[r²SCAN+U] Co1 O6 Sb1 Zr1 (space group P42nm, tetragonal): √⟨u_c²⟩ of O at 298 K = 0.068 Å, root-mean-square displacement of oxygen perpendicular to the c axis at 298 K = 0.079 Å
[r2SCAN meta-GGA] Mo1 O3 (space group R3c, rhombohedral) (remark: signs depend on the cell's orientation): e15 = -3.02 C/m², e22 = -2.59 C/m², e31 = -0.27 C/m², e33 = -1.23 C/m²
[r2SCAN meta-GGA] F1 O1 Sc1 (space group P21/c, monoclinic), T/K = 300: heat-carrier mean free path (median) = 8.9 nm, median vg of heat-carrying phonons = 3.2 km s⁻¹, median relaxation time of heat-carrying phonons = 3.0 ps
[r²SCAN+U+rVV10] Br2 Cr1 (space group C2/m, monoclinic): averaged Cr self-IFC = 115 N/m, averaged Br self-IFC = 77 N/m
[r2SCAN meta-GGA] Cd1 Ga1 P1 S1 (space group R3m, rhombohedral): band center of the strongest IR absorption = 340 cm⁻¹, intensity of the strongest infrared line = 499 km/mol, total intensity of the IR-active modes = 1344 km/mol, frequency of the highest polar LO mode = 371 cm⁻¹
[r²SCAN+rVV10] S3 Se1 W2 (space group P-6m2, hexagonal): S11 + S12 at 0 K = 3.44 1/TPa, elastic compliance constant s13 at T = 0 K = -0.72 1/TPa, elastic compliance constant s33 at T = 0 K = 21.4 1/TPa
[r²SCAN+rVV10] CaY2Se4 (space group Imma), at 600 K: lattice thermal conductivity κL of an individual 100 nm crystallite along the a axis = 2.1 W/m·K, lattice thermal conductivity along the b axis within a single 100 nm grain = 1.4 W/m·K, lattice thermal conductivity along the c axis within a single 100 nm grain = 1.6 W/m·K
[HSE06+SOC] β-Cd3TeO6, p-type transport: Seebeck coefficient S at T = 600 K and doping concentration 1e+18 cm⁻³ = 818 μV/K, Seebeck coefficient S at T = 600 K and doping concentration 1e+19 cm⁻³ = 619 μV/K, Seebeck coefficient S at T = 600 K and doping concentration 1e+20 cm⁻³ = 421 μV/K, Seebeck coefficient S at T = 600 K and doping concentration 1e+21 cm⁻³ = 224 μV/K
[HSE06+SOC] Rb5SiO4(OH) (space group C2/m), holes (remark: The holes are so heavy that they may hop rather than move in bands, which the calculation assumes): Seebeck coefficient S at T = 600 K and doping concentration 1e+18 cm⁻³ = 815 μV/K, Seebeck coefficient S at T = 600 K and doping concentration 1e+19 cm⁻³ = 616 μV/K, Seebeck coefficient S at T = 600 K and doping concentration 1e+20 cm⁻³ = 418 μV/K, Seebeck coefficient S at T = 600 K and doping concentration 1e+21 cm⁻³ = 218 μV/K
[r2SCAN meta-GGA] K3NO4 (space group Pnma): Fröhlich coupling constant α for electrons = 3.74, conduction-band polaron binding energy = 167 meV, electron polaron effective mass = 1.3 mₑ, average ħω_LO = 42 meV
[r2SCAN meta-GGA] B6 O13 Zn4 (space group I-43m, cubic): highest electromechanical coupling k² in the thickness-shear mode = 0.4 %, largest effective transverse piezoelectric coefficient of a clamped film = 0.17 C/m², maximum piezoelectric energy-harvesting figure of merit (FOM) = 0.5 GPa
[r2SCAN meta-GGA] rutile SnO2 (space group P42/mnm, tetragonal): 1D RMS atomic displacement (O, 0 K) = 5.3 pm, 1D RMS atomic displacement (O, 300 K) = 7.4 pm, 1D RMS atomic displacement (Sn, 0 K) = 2.9 pm, 1D RMS atomic displacement (Sn, 300 K) = 5.4 pm